Calculated properties

| formula | symmetry | case | method | remark | calculated E_gap [eV] |
|---|---|---|---|---|---|
| FeF2 | C2/m | (110) surface, 12.0 Å film | GGA-PBEsol | not the ground state | 0.19 |
| MgSn₄ZnO₆ | Cm | - | HISS | - | 1.44 |
| Ta₇Rh₆(10-11) | R-3m | 8.8 Å film | HSE | - | 0.00 |
| Sr₃IrO₆ | C2/m | - | GGA-PBEsol | - | 0.00 |
| SnGeO₃ | R-3 | isolated sheet, 2 layers | HSE | - | 3.28 |
| SrAg₂S₂(0001) | P-3m1 | 6.9 Å film | HSE | - | 1.99 |
| Hf₂TlC MAX phase(10-10) | - | 14.3 Å film | r²SCAN | - | 0.00 |
| SrCaNF | R3m | (11-20) surface, 10.8 Å film | sX-LDA | - | 1.17 |
| La₂SeF₂Cl₂ | R-3m | isolated sheet, 1 layer | HISS | - | 4.16 |
| Ti2TaNbSe8 | Cm | - | HSE | - | 0.00 |
| BaSr₈Ca₄ | - | (100)-oriented film, about 7 Å thick (on the ordered crystal's own axes), with Eu for the outermost Ca | HSE | - | 0.00 |
| SrLiBiTe₃ | P2₁/m | - | HSE | - | 1.75 |
| YInSe3 | P3m1 | sheet, 1 layer | HSE06+D3(BJ) | - | 1.15 |
| Zr₃VSe₈ | R-3m | isolated sheet, 1 layer | HSE06+D3(BJ) | doubtful: the cells may be in different spin or electronic states, so their differences needn't come from the stated change | 0.35 |
| CsGaH2 | P21/m | - | r²SCAN | - | 1.17 |
| HfTeSe₄ | P2/m | isolated sheet, 3 layers | rVV10 | - | 0.90 |